With HSE06 on r2SCAN geometries, we obtain for an In atom (neighbours O at 2.07, 2.10, 2.14, 2.19 and 2.27 Å; nearest metal Zn at 3.02 Å; 4.21 Å from the defect) at an O vacancy (charge +1; the missing O was bonded to 1 In, 1 Ga and 1 Zn; nearest metals In at 1.8 Å, Ga at 2.2 Å, Zn at 2.2 Å, Zn at 2.8 Å and Ga at 3.0 Å) in amorphous InGaZnO4 cooled from the melt at 3 K/ps (remark: a learned potential made the glass; it may ionize in a larger cell; this form is never the stable one in HSE06) a local s spin magnetization inside the PAW sphere of 0.004 electrons, an atomic p spin population (PAW sphere) of 0.001 electrons and a d-projected spin population within the atomic PAW sphere of 0.000 electrons.